With r2SCAN, we obtain for a fluorine-for-oxygen substitution neighboring a silicon-for-yttrium substitution (F$_{O}$–Si$_{Y}$) in C-type Y$_{2}$O$_{3}$ (charge -2, C1 symmetry, local vibrational mode: the highest of 2 found about its light atoms, mainly a stretch of O-Si) (remark: its lab check passed, but had no case like this; the structure may be metastable in r2SCAN) a harmonic vibrational wavenumber of 667 cm^-1 and a harmonic frequency with the defect's ²⁸Si replaced by ³⁰Si of 663 cm^-1.

With PBEsol, we obtain for the band of the bend of OH bonded to two Al (the higher in wavenumber of 2 such; 2 modes per cell) at the reacting site before the step O-SiMe3* + TiCl4 → O-TiCl3* + SiMe3Cl (earlier: SiMe3(NMe2) binds at O-H and loses NMe2 as HNMe2) on hydroxylated α-Al$_{2}$O$_{3}$(0001) slab bearing 15.3 bridging OH per square nanometer of surface (slab model with a cell area of 1.4 nm²) (remark: such values missed their lab check in r2SCAN+rVV10) an intensity-weighted mean harmonic frequency of 950 cm^-1.

With PBEsol at r²SCAN's lattice, we obtain for an oxygen-for-arsenic substitution neighboring an oxygen-for-arsenic substitution (O$_{As}$–O$_{As}$) in aluminum arsenide (AlAs) (charge +2, C2v symmetry, local vibrational mode: the 2nd highest of 10 found about its light atoms, shared by the defect's O and O) (remark: further local modes may be missing) a harmonic frequency calculated in the 64-atom host supercell with one k-point of 471 cm^-1.

With r²SCAN+rVV10, we obtain for a loss peak (mostly the O-C stretch of CH3 bonded to O) in the infrared difference spectrum (after less before, reacting groups only, field normal to the surface, 20 cm-1 line width) of the step OMe* + H* → MeOH (earlier: MeOH dissociates at a bond to H) on bare (111)-oriented Rh (slab model with a cell area of 1.0 nm²) (remark: such values missed their lab check in r2SCAN+rVV10; the product may have lower forms) an ω$_{harm}$ of 1014 cm^-1.

With r²SCAN+rVV10, we obtain for the band of the O-H stretch of hydrogen-bonded OH bonded to Ge (one mode per cell) at the reacting site after the step Ge-O-H* + HfCl4 → Ge-O-HfCl3* + HCl (earlier: GeCl4 binds at O-H and loses Cl as HCl, then H2O replaces the grafted group's Cl with OH, releasing HCl (three times)) on low-cristobalite SiO$_{2}$(101) (single-silanol coverage: 4.9 nm⁻²) (slab model with a cell area of 1.6 nm²) (remark: such values missed their lab check in r2SCAN+rVV10; the product may have lower forms) an ω$_{harm}$ of 3281 cm^-1 and a harmonic wavenumber after deuteration (H → D) of 2393 cm^-1.

Calculations on Mg on B's site next to interstitial H in BN (space group F-43m) (charge -2, Cs symmetry, local vibrational mode: the highest of 3, mainly a stretch of B-H) with RPBE at r²SCAN's lattice (remark: rough, as the stretch pulls hard on its neighbours) yield a harmonic vibrational wavenumber of 2678 cm^-1.

With HSE06 at r²SCAN's lattice, we obtain for Mg on Ga's site next to interstitial F in wurtzite GaN (space group P63mc) (charge 0, Cs symmetry, local vibrational mode: the highest of 6, mainly a stretch of N-F) a harmonic vibrational wavenumber of 939 cm^-1.

With r2SCAN, we obtain for Mg on Zr's site next to Si on Zr's site in monoclinic ZrO2 (space group P21/c) (charge -2, C1 symmetry, local vibrational mode: the highest of 3) (remark: its lab check passed, but had no case like this; the structure may be metastable in r2SCAN) a harmonic vibrational wavenumber of 915 cm^-1, a harmonic frequency with the defect's ²⁸Si replaced by ³⁰Si of 905 cm^-1 and an ω$_{harm}$ (¹⁶O→¹⁸O, one O at 1.64 Å from defect Si) of 897 cm^-1.

Calculations on the band of the Hf-O stretch of OH bonded to two Hf (mixed with the bend of OH bonded to two Hf; the higher in wavenumber of 2 such; one mode per cell) at the reacting site after the step O-H* + HfCl4 → O-HfCl3* + HCl on hydroxylated monoclinic HfO2(-111), with 2.3 terminal OH and 2.3 bridging OH per nm² (1.3 nm² cell) with rev-vdW-DF2 (remark: such values missed their lab check in r2SCAN+rVV10; the product may have lower forms; less sure, as it couples to atoms that were held) yield an ω$_{harm}$ of 592 cm^-1.

With r2SCAN, we obtain for a nitrogen-for-oxygen substitution neighboring a strontium-for-lanthanum substitution (N$_{O}$–Sr$_{La}$) in rhombohedral LaAlO$_{3}$ (charge +2, C1 symmetry, local vibrational mode: the highest of 3 found about its light atoms) (remark: its lab check passed, but had no case like this) a harmonic vibrational wavenumber of 917 cm^-1 and a ν̃_harm (¹⁴N → ¹⁵N at the defect's N) of 906 cm^-1.

With rev-vdW-DF2, we obtain for the band of the antisymmetric Hf-N stretch of NH2 bonded to Hf (2 modes per cell) at the reacting site before the step N-H* + N-Hf(NH2)3* → (N)2Hf(NH2)2* + NH3 (earlier: HfCl4 binds at N-H and loses Cl as HCl, then NH3 replaces the grafted group's Cl with NH2, releasing HCl (three times)) on β-Si$_{3}$N$_{4}$(0001) with 6.0 NH$_{2}$/nm² and 6.0 NH/nm² (slab model with a cell area of 1.5 nm²) (remark: such values missed their lab check in r2SCAN+rVV10; less sure, as it couples to atoms that were held) an intensity-weighted mean harmonic frequency of 507 cm^-1.

With RPBE at r²SCAN's lattice, we obtain for an interstitial hydrogen atom (H$_{i}$) in sphalerite (ZnS) (charge -1, C2v symmetry, local vibrational mode: the 2nd highest of 3) a harmonic frequency calculated in the 64-atom host supercell with one k-point of 1029 cm^-1.

Calculations on the band of the bend of SiH bonded to three Mo (the lower in wavenumber of 2 such; one mode per cell) at the reacting site after the step SiH3(NiPr2) → SiH3* + NiPr2* on bare (110)-oriented Mo (slab model with a cell area of 1.1 nm²) with PBEsol (remark: such values missed their lab check in r2SCAN+rVV10; the product may have lower forms) yield an ω$_{harm}$ of 479 cm^-1.

Calculations on a carbon-for-oxygen substitution neighboring a gallium self-interstitial (C$_{O}$–Ga$_{i}$) in monoclinic Ga$_{2}$O$_{3}$ (charge +3, at a 3-fold site of O, C1 symmetry, local vibrational mode: the only one found about its light atoms) with RPBE at r²SCAN's lattice (remark: its lab check passed, but had no case like this) yield a harmonic vibrational wavenumber of 874 cm^-1.

Calculations on the band of the bend of SiH bonded to three Si (2 modes per cell) at the reacting site before the step Si-H* + SiPh(OMe)3 → Si-SiPh(OMe)2* + MeOH on H-terminated Si(100)-(2×1) (one H per dimer atom) (slab model with a cell area of 1.2 nm²) with rev-vdW-DF2 yield an intensity-weighted mean harmonic frequency of 592 cm^-1.

Calculations on a missing germanium atom neighboring an interstitial hydrogen atom (v$_{Ge}$–H$_{i}$) in rutile GeO$_{2}$ (charge -3, Cs symmetry, local vibrational mode: the 2nd highest of 2, a bend or wag of H across its bond to O) with HSE06 at r²SCAN's lattice yield a harmonic vibrational wavenumber of 1231 cm^-1.

Calculations on a carbon-for-sulfur substitution (C$_{S}$) in 2H-WS$_{2}$ (2H polytype, at the measured lattice, charge -2, C3v symmetry, local vibrational mode: the 2nd highest of 3) with RPBE yield a harmonic vibrational wavenumber of 603 cm^-1.

With RPBE at r²SCAN's lattice, we obtain for a magnesium-for-gallium substitution neighboring an oxygen-for-arsenic substitution (Mg$_{Ga}$–O$_{As}$) in gallium arsenide (GaAs) (charge -2, Cs symmetry, local vibrational mode: the highest of 3) a harmonic frequency calculated in the 64-atom host supercell with one k-point of 481 cm^-1.

With r2SCAN, we obtain for a nitrogen-for-sulfur substitution neighboring a missing sulfur atom (N$_{S}$–v$_{S}$) in molybdenite (MoS$_{2}$) (space group P6$_{3}$/mmc) (2H polytype, at the measured lattice, charge -1, C3v symmetry, local vibrational mode: the 2nd highest of 2) (remark: may lie within the host's longitudinal optical band) a harmonic vibrational wavenumber of 487 cm^-1.

With r²SCAN+rVV10, we obtain for the band of the bend of OH bonded to Si (7 modes per cell) at the reacting site before the step O-H* + Hf(NMe2)4 → O-Hf(NMe2)3* + HNMe2 on fully OH-covered Si-face 4H-SiC(0001) surface (one OH on each surface Si) (slab model with a cell area of 1.0 nm²) (remark: an idealized termination) an intensity-weighted mean harmonic frequency of 1038 cm^-1 and a harmonic wavenumber after deuteration (H → D) of 769 cm^-1.

Calculations on a magnesium-for-indium substitution neighboring a nitrogen-for-phosphorus substitution (Mg$_{In}$–N$_{P}$) in indium phosphide (InP) (charge -1, C3v symmetry, local vibrational mode: the highest of 4, mainly a stretch of Mg-N) with RPBE at r²SCAN's lattice yield a harmonic frequency calculated in the 64-atom host supercell with one k-point of 464 cm^-1.

With rev-vdW-DF2, we obtain for the band of the torsion of CH3 bonded to N (mixed with the skeletal bend at Hf bonded to C and three N; Hf-N stretch of N bonded to two C and Hf; the lower in wavenumber of 2 such; one mode per cell) at the reacting site after the step C-H* + Hf(NMe2)4 → C-Hf(NMe2)3* + HNMe2 on H/diamond(111) (one H on each outermost C) (slab model with a cell area of 0.9 nm²) (remark: the product may have lower forms; less sure, as it couples to atoms that were held) an ω$_{harm}$ of 291 cm^-1.

With r²SCAN+rVV10, we obtain for the band of the antisymmetric Al-N stretch of N bonded to three Al and Hf (the 3rd highest in wavenumber of 3 such; one mode per cell) at the reacting site after the step Hf(NMe2)4 → Hf(NMe2)3* + NMe2* on pristine AlN(10$\bar{1}$0) (slab model with a cell area of 0.9 nm²) (remark: the product may have lower forms) an ω$_{harm}$ of 679 cm^-1 and a harmonic wavenumber after deuteration (H → D) of 679 cm^-1.

Calculations on a silicon-for-indium substitution neighboring an oxygen self-interstitial (Si$_{In}$–O$_{i}$) in bixbyite In$_{2}$O$_{3}$ (space group Ia$\bar{3}$) (charge -1, C1 symmetry, local vibrational mode: the 3rd highest of 6 found about its light atoms, mainly a stretch of O-Si) with RPBE at r²SCAN's lattice (remark: its lab check passed, but had no case like this; further local modes may be missing) yield a harmonic vibrational wavenumber of 871 cm^-1.